Calculated properties

AM05 gives ordered ZnS0.8Te0.2 in I-4m2 (remark: doubtful: the pseudopotential, basis or grid may have caused an error) an electron effective mass m* of 0.14 mₑ.

GGA-PBEsol predicts that Ba3SrZr2Sn2O12 in I4mm has an electron effective mass m* of 0.32 mₑ.

revPBE predicts that 2H-WTe2 in P63/mmc has an electron effective mass m* of 0.43 mₑ.

LDA predicts that ScBi3O4Se2 in Amm2 has an electron effective mass m* of 0.53 mₑ.

r²SCAN predicts that Mg3ZnCd2Te6 in P31m has an electron effective mass m* of 0.14 mₑ.

GLLB-SC gives BiSb3Se6 in Cm an electron effective mass m* of 0.15 mₑ.

GGA-PBE predicts that CsRbSnBrCl5 in Imm2 has an electron effective mass m* of 0.58 mₑ.

GGA-PBEsol predicts that Al2InB3N6 in P31m has an electron effective mass m* of 0.59 mₑ.

GGA-PBEsol predicts that ordered CdSe0.75S0.25 in P-43m has an electron effective mass m* of 0.06 mₑ.

GGA-PBEsol gives InAlO3 in Cc an electron effective mass m* of 0.37 mₑ.

optB88-vdW predicts that a sheet of 1T-HfS2 in P-3m1 (1 layer) has an electron effective mass m* of 0.45 mₑ.

LDA predicts that Mg2Ti3SnO10 in Cm (remark: doubtful) has an electron effective mass m* of 2.70 mₑ.

rev-vdW-DF2 predicts that a sheet of BN in P-6m2 (2 layers) has an electron effective mass m* of 0.95 mₑ.

r2SCAN+rVV10 gives a two-dimensional structure of 3R-MoS2 (1 layer) an electron effective mass m* of 0.47 mₑ.

r2SCAN+D3(BJ) gives a sheet of Hf2SSe3 in Pm (2 layers) an electron effective mass m* of 0.39 mₑ.

PBE+D3(BJ) gives Sc4SbAs3Se8Te4 in R3m an electron effective mass m* of 0.63 mₑ.

GGA-PBE predicts that Zn2ZrTiO6 in C2/m has an electron effective mass m* of 1.24 mₑ.

r2SCAN+SOC predicts that In4Te2SeS in Pm has an electron effective mass m* of 0.13 mₑ.

GLLB-SC gives a sheet of 2H-SnS2 in P-3m1 (4 layers) (remark: doubtful: differences from other cells or methods may come from unequal k-meshes, smearings or other settings) an electron effective mass m* of 0.42 mₑ.

GGA-PBEsol predicts that Zn3MoN4 in Pmn21 (remark: doubtful) has an electron effective mass m* of 1.49 mₑ.

GGA-PBE gives Sn3SiO8 in C2 an electron effective mass m* of 0.30 mₑ.

LDA gives Cd2Al4Se5S3 in Cm an electron effective mass m* of 0.17 mₑ.

PW91 predicts that La3YZr4O14 in R-3m has an electron effective mass m* of 0.88 mₑ.

PBE+D3(BJ) predicts that Hf3S4Se2 in C2/m (remark: doubtful) has an electron effective mass m* of 0.51 mₑ.